| Formula | Symmetry | Case | Theory | Result | measured |
|---|---|---|---|---|---|
| ScZrInN | P63mc | - | r²SCAN | electron-phonon resistivity at 300 K 15.2 uOhm cm | - |
| ZnBe2S3 | Cmc21 | temperature: 300 | Boltzmann equation in PET-MAD, on a structure that the potential relaxed and DFT didn't | relative coherence contribution to the lattice thermal conductivity at 300 K (BTE, machine-learned potential) 0.98 %; Γ_4ph/Γ_total of heat-carrying modes (300 K, BTE, ML potential) 4.7 %; thermal-conductivity-weighted median phonon mean free path at 300 K from the BTE with a machine-learning interatomic potential 259.4 nm; a-axis lattice thermal conductivity at 300 K (BTE, machine-learned potential) 20.10 W m⁻¹ K⁻¹; MLIP-based phonon thermal conductivity in the b direction at 300 K from Boltzmann transport theory 22.38 W m⁻¹ K⁻¹; lattice thermal conductivity κL in the c direction at 300 K from the phonon BTE with a machine learning interatomic potential 24.14 W m⁻¹ K⁻¹ | - |
| Rb7NbBi2Sb2 | P21, no. 4 | - | r2SCAN+rVV10 | incompressibility 14 GPa | - |
| PtSiS | Pbca | - | r2SCAN+rVV10 | largest principal value of the r2SCAN BTE lattice thermal conductivity tensor at 300 K 32.30 W m⁻¹ K⁻¹ | - |
| Ag3Au2In | C2/m, no. 12 | - | r²SCAN | incompressibility 110 GPa | - |
| V6GeAs | Pm-3, no. 200 | spin-orbit: if heavy | anisotropic Eliashberg theory in r2SCAN | Tc (anisotropic Eliashberg, r2SCAN, any SOC correction included) 14.3 K | - |
| CsRb2VTe4 | P212121, no. 19 | - | HSE06 | computed smallest valence-to-conduction band separation at the same k-point 1.64 eV | - |
| CuAlO2 | R-3m, no. 166 | temperature: 300 | Boltzmann equation in PET-MAD, on a structure that the potential relaxed and DFT didn't | mean phonon thermal conductivity κph at 300 K from the Peierls-Boltzmann equation with a learned interatomic potential 57.89 W m⁻¹ K⁻¹; κL along the highest-κL direction (BTE, MLIP, 300 K) 70.92 W m⁻¹ K⁻¹; min. principal κL (300 K, BTE, MLIP) 51.37 W m⁻¹ K⁻¹; lattice thermal conductivity anisotropy ratio κ_max/κ_min at 300 K (BTE, machine-learned potential) 1.38; MLIP-BTE average κ_lat at 300 K with no isotope scattering 58.94 W m⁻¹ K⁻¹; mean relative phonon linewidth at 300 K (BTE, machine-learning potential) 1.27 % | thermal conductivity 3.5 W/(m K) (delafossite, 298 K, bulk material) |
| Fe5O6 | P21 | - | r2SCAN+U | computed electronic band gap 1.36 eV | - |
| Cs4Cu2Cd5S8 | C2, no. 5 | - | r²SCAN | density 4.54 g/cm³ | - |
| Ba2Nb5V3O12 | Cmmm, no. 65 | - | r²SCAN | V/N 12.3 Å3/atom | - |
| LaNi12 | I4/mmm, no. 139 | - | r²SCAN | ΔHf -0.05 eV per atom | - |
| LuCuZn2Te3Se | R3m, no. 160 | - | r2SCAN+rVV10 | ΔHf -0.84 eV per atom | - |
| CuAu-I ordered InGaAs2 | P-4m2, no. 115 | - | HSE06 | computed electronic band gap 0.63 eV | Ga0.5In0.5As (alloy, F-43m): band gap 0.75 eV |
| Mg4WO5 | R-3m | - | r2SCAN+U | ΔHf -2.47 eV per atom | - |
| LaRu3B2 | P6/mmm | - | r²SCAN | density 9.46 g/cm³; decomposition energy ΔEd (compound minus competing phases) 50 meV/atom; atomization energy per atom 6.31 eV per atom; density of states at the Fermi level 0.62 per eV per atom | - |